[DFT-PBEsol] Al2VTi4C3 (R3m, No. 160), point defect N_C (site 2 of 3), 1-in-12 replacement: density of states within about 0.4 eV of the Fermi energy = 0.398 states/eV per atom
[SG4] Cu2SrBaSi2 (P-3m1, No. 164) (remark: doubtful: it includes the strain energy of another functional's geometry): ΔHf = -0.29 eV per atom
[DFT-HSE06] Sn3AuSb(001) slab (P21/c, No. 14), d_slab = 17.8 Å: calculated Eg = 0.00 eV
[DFT-HSE06] Sc4Ru3Si (P4/mmm), neutral O interstitial, 32-atom cell, from the pure elements (remark: doubtful: it includes the strain energy of another functional's geometry): defect formation enthalpy ΔHf = -3.15 eV
[PET-MAD-S 1.6 (machine-learned potential)] Sr3PbBa2B2N6 (I4mm): ΔHf = -0.91 eV per atom
[DFT-PBEsol] Y2ScZr3N6 (C2/m): bulk modulus = 224 GPa
[DFT-PBEsol] Mo3Nb2Ta(001) slab (Pmma, No. 51), d_slab = 9.6 Å: density of states within about 0.2 eV of the Fermi energy = 1.244 states/eV per atom
[optB88-vdW] Hf3Ge2 (P4/mbm, No. 127), point defect Sb_Ge, 1-in-12 replacement: density of states within about 0.4 eV of the Fermi energy = 0.661 states/eV per atom
[DFT-r2SCAN] TiWSi2(100) slab (Pmn21, No. 31), d_slab = 4.0 Å: surface energy σ = 2.00 J m-2
[DFT (LDA)] CuRbCl3 (C2/c, No. 15), neutral point defect v_Cl (site 2 of 3), 40-site supercell, all Δμ = 0 relative to the elemental phases (remark: doubtful: it includes the strain energy of another functional's geometry): defect formation enthalpy ΔHf = 2.37 eV
[r²SCAN+rVV10] ScZn2BiO6 (R3), neutral Sc vacancy, 40-atom cell: total spin moment per cell = 3 μ_B, largest local magnetic moment (spin contribution) = 0.253 μ_B
[DFT-HSE06] SnZn2Ag2(100) slab (P4/mbm, No. 127), d_slab = 11.7 Å (remark: doubtful: it includes the strain energy of another functional's geometry): surface energy σ = 0.58 J m-2